At the r2SCAN level, an O atom (bonded to 1 In, 1 Ga and 1 Zn at 1.84 to 2.15 Å) in non-crystalline In–Ga–Zn oxide with [In]:[Ga]:[Zn] = 1:3:2 (pristine, quenched model 6) (remark: such values missed their lab check; a learned potential made the glass) shows a ¹⁷O quadrupolar coupling constant C_Q of 3.95 MHz and a η (EFG) of 0.64.
According to r2SCAN, an O atom (bonded to 3 Ga; 3.12 Å from the defect) at an O vacancy with one H 2.8 Å away (charge -1; as H on metal; the missing O was bonded to 3 Ga; the metals nearest to the vacant site are Ga at 1.5 Å, Ga at 1.6 Å, Ga at 2.3 Å, Ga at 2.9 Å and Ga at 3.1 Å) in amorphous Ga-Zn oxide (Ga:Zn = 5:1) (remark: such values missed their lab check; a learned potential made the glass; metals trap two of the electrons) has a ¹⁷O quadrupolar coupling constant C_Q of 4.55 MHz and a η (EFG) of 0.34.
At the LAK on r2SCAN geometries level, an O atom (of a hydroxyl; neighbours In at 2.10 Å (which has 6 O), In at 2.14 Å (5 O); H at 0.995 Å; 1.0 Å from the defect) at interstitial H (charge +1; as a hydroxyl; nearest metals Zn at 2.6 Å, In at 2.6 Å, Ga at 2.6 Å, In at 2.7 Å and Zn at 2.8 Å) in amorphous InGaZnO4 (remark: such values missed their lab check; a learned potential made the glass; includes a lasting rearrangement of the glass) shows a ¹⁷O quadrupolar coupling constant C_Q of 5.93 MHz and a η (EFG) of 0.57.
At the r2SCAN level, an O atom (bonded to 3 In and 1 Ga; 3.81 Å from the defect) at an O vacancy holding two H (charge 0; as two H on metals; the missing O was bonded to 2 In and 1 Ga; nearest metals Ga at 2.0 Å, In at 2.0 Å, In at 2.2 Å, Ga at 3.2 Å and Ga at 3.4 Å) in non-crystalline In–Ga–Zn oxide with [In]:[Ga]:[Zn] = 3:2:1 (remark: such values missed their lab check; a learned potential made the glass) shows a ¹⁷O quadrupolar coupling constant C_Q of -2.02 MHz and a η (EFG) of 0.75.
According to HSE06 on r2SCAN geometries, an O atom (bonded to 3 In and 1 Ga at 1.89 to 2.46 Å) in In-Ga-O in the amorphous phase (In:Ga at. ratio 2:1) (pristine, quenched model 5) (remark: such values missed their lab check; a learned potential made the glass) has a ¹⁷O quadrupolar coupling constant C_Q of 1.44 MHz.
At the HSE06 on r2SCAN geometries level, an O atom (bonded to 2 Ga and 1 Zn; 3.79 Å from the defect) at an O vacancy (charge 0; the missing O was bonded to 2 Ga and 1 Zn; nearest metals Ga at 1.4 Å, Zn at 1.7 Å, Ga at 1.8 Å, Zn at 3.3 Å and Ga at 3.5 Å) in Ga-Zn-O in the amorphous phase (Ga:Zn at. ratio 2:1) (remark: such values missed their lab check; a learned potential made the glass) shows a ¹⁷O quadrupolar coupling constant C_Q of 5.55 MHz.
According to r2SCAN, an O atom (bonded to 3 In and 1 Zn at 2.09 to 2.46 Å) in In-Zn-O in the amorphous phase (In:Zn at. ratio 2:1) (pristine, quenched model 7) (remark: such values missed their lab check; a learned potential made the glass) has a ¹⁷O quadrupolar coupling constant C_Q of 2.34 MHz and a η (EFG) of 0.66.
At the LAK on r2SCAN geometries level, an O atom (bonded to 3 In; 2.89 Å from the defect) at an O vacancy (charge +2; the missing O was bonded to 2 In and 1 Zn; nearest metals Zn at 1.9 Å, In at 2.2 Å, In at 2.3 Å, In at 3.2 Å and In at 3.5 Å) in non-crystalline In–Ga–Zn oxide with [In]:[Ga]:[Zn] = 10:1:1 (remark: such values missed their lab check; a learned potential made the glass) shows a ¹⁷O quadrupolar coupling constant C_Q of 2.47 MHz.
According to HSE06 on r2SCAN geometries, an O atom (of a hydroxyl; neighbours Zn at 2.08 Å (which has 4 O), In at 2.25 Å (5 O), In at 2.39 Å (6 O); H at 1.002 Å; 1.0 Å from the defect) at interstitial H (charge -1; as a hydroxyl; nearest metals In at 2.6 Å, Zn at 2.6 Å, In at 2.6 Å, In at 2.9 Å and Zn at 2.9 Å) in In-Zn-O in the amorphous phase (In:Zn at. ratio 1:1) (remark: such values missed their lab check; a learned potential made the glass; metals trap two of the electrons, and in HSE06 such forms are almost never as stable as charge +1; includes a lasting rearrangement of the glass) has a ¹⁷O quadrupolar coupling constant C_Q of -4.09 MHz and a η (EFG) of 0.70.
At the HSE06 on r2SCAN geometries level, an O atom (bonded to 2 In, 1 Ga and 1 Zn at 1.97 to 2.40 Å) in non-crystalline In–Ga–Zn oxide with [In]:[Ga]:[Zn] = 2:1:2 (pristine, quenched model 5) (remark: such values missed their lab check; a learned potential made the glass) shows a ¹⁷O quadrupolar coupling constant C_Q of 2.55 MHz.
At the LAK on r2SCAN geometries level, an O atom (bonded to 3 In and 1 Zn; 3.01 Å from the defect) at an O vacancy holding one H (charge +1; as H on metal; the missing O was bonded to 3 In and 1 Zn; nearest metals In at 2.1 Å, In at 2.2 Å, Zn at 2.6 Å, In at 2.7 Å and Zn at 2.9 Å) in amorphous In-Ga-Zn oxide (In:Ga:Zn = 3:1:1) (remark: such values missed their lab check; a learned potential made the glass) shows a ¹⁷O quadrupolar coupling constant C_Q of 2.78 MHz.
At the r2SCAN level, an O atom (bonded to 3 In at 2.01 to 2.05 Å) in In-Ga-O in the amorphous phase (In:Ga at. ratio 3:1) (pristine, quenched model 5) (remark: such values missed their lab check; a learned potential made the glass) shows a ¹⁷O quadrupolar coupling constant C_Q of 5.00 MHz and a η (EFG) of 0.36.